monoclinic PtZrVTe₆ [Cm] by rVV10 -> formation energy -0.4 eV/atom
cubic copper(II) sulfide (CuS) [F4̄3m] by HSE06 (remark: doubtful: it includes the strain energy of another functional's geometry) -> formation energy -0.1 eV/atom; vs measured: CuS (P63/mmc): formation enthalpy -53.1 kJ/mol (298 K)